With r2SCAN+rVV10, we obtain for IrSbP [P213] a heat of formation of -0.42 eV atom⁻¹. With r2SCAN, we obtain for ordered BaPtCd0.5Zn0.5 [P-4m2] a magnetization M of 0.00 μB/atom. With r2SCAN, we obtain for CsRuIr3As4 [Pma2] a calculated density of 7.49 g/cc, a ΔE vs. competing phases of 50 meV atom⁻¹, an E_coh of 4.89 eV atom⁻¹ and a total density of states (TDOS) at E_F of 0.10 per eV per atom. With derived from a search for surface states (r2SCAN), we obtain for MgBe2N2 [P-3m1] a surface band gap as a percentage of the bulk gap at the semi-local level of 65 %. Calculations on Va_Se^{×} in Mg11As4Se5 [C2/m] (μ_Se at the Se-rich limit) with r2SCAN yield a formation energy of 4.32 eV. With r2SCAN+rVV10, we obtain for ordered MgTe0.25Se0.75 [P4/nmm] a calculated density of 4.39 g/cc, a ΔE vs. competing phases of 36 meV atom⁻¹ and an E_coh of 3.56 eV atom⁻¹. Calculations on Cs8Fe8SnSi15O48 [P1] with r2SCAN+U yield a volume per atom of 16.9 Å³ per atom. Calculations on V36Au12C25 [Cm] with r2SCAN yield a magnetization M of 0.00 μB/atom.